DFT results

Formula; System; Method; Remark; Result
Mo(110), with half a layer of O in threefold hollows (2×1); "N atom (bonded to 2 C and Hf, and to Mo of the surface; one of 2 alike) of intact adsorbed Hf(NEtMe)4, coverage 0.55 per nm²"; r2SCAN ΔSCF on r2SCAN+rVV10 geometries; "its lab check passed, but had no case like this; at best metastable, as a reacted form is lower"; EB(N 1s) (EF = 0, calibrated to one experimental line) 397.64 eV
amorphous gallium-zinc oxide (2:1 Ga:Zn); Ga atom (bonded to 5 O at 1.89 to 2.07 Å), undefected host, quenched structure no. 5; r2SCAN with semicore states; "such values missed their lab check; a learned potential made the glass"; quadrupole interaction constant C_Q of the ⁷¹Ga nucleus 9.8 MHz
Rh(chd)(cyclo[C(CH₂)CHCHCHCH]) adsorbed on Rh(100); chd: 1,3-cyclohexadiene; optB88-vdW//rev-vdW-DF2; "the same calculation in rev-vdW-DF2 missed its lab check; an adsorbate's ring lies on the surface, and has nearly left its metal; some starts fell apart, so it may be short-lived"; formation energy, ΔE_form, using solid Rh, CH₄ gas and H₂ gas as references 8.80 eV
single Rh interstitial in low-density amorphous SiO₂; charge state 0, averaged over cells; r2SCAN; "not checked against measurements; the glass is a bond-switching model"; migration barrier over 10 Å from the lowest-energy site 1.24 eV